mono-F-terminated Si(111), one F per top-layer Si, etch step (*Si)3Si• + HBr(g) → (*Si)3SiBr + H(g) (the dangling bond taking Br from HBr), A = 1.15 nm² per surface cell | transition-state theory on RPBE//r2SCAN+rVV10 (remark: r2SCAN+rVV10 missed its lab check on barriers; semilocal DFT tends to lower or remove radicals' barriers) | log10 of the gas-surface reaction rate per open site in s⁻¹ at 1 Torr and 25 °C, gas phase as the initial state -7.4 | log10 of the gas-surface reaction rate per open site in s⁻¹ at 1 Torr and 250 °C, gas phase as the initial state -2.5 | log10 of the gas-surface reaction rate per open site in s⁻¹ at 1 Torr and 600 °C, gas phase as the initial state 0.4
α-cristobalite SiO2(101) surface with 4.9 single silanols/nm², etch step (*O)GeF3 + HCl(g) → *OH + GeClF3(g) (HCl breaking the last Ge-O back bond; once the site has reacted with 2 HF; Ge in place of the reacting Si atom; the site also has a dative bond to *OH), 1.63 nm² slab model | transition-state theory on r2SCAN+rVV10 (remark: this method missed its lab check on barriers) | log10 of the elementary-step rate per free surface site in s⁻¹ from the gas at p = 1 Torr and T = 25 °C -6.0 | log10 of the elementary-step rate per free surface site in s⁻¹ from the gas at p = 1 Torr and T = 250 °C -2.3 | log10 of the elementary-step rate per free surface site in s⁻¹ from the gas at p = 1 Torr and T = 600 °C -0.3 | log10 k (k in s⁻¹, reaction from the adsorbed state, 25 °C) -2.9 | log10 k (k in s⁻¹, reaction from the adsorbed state, 250 °C) 3.5 | log10 k (k in s⁻¹, reaction from the adsorbed state, 600 °C) 6.9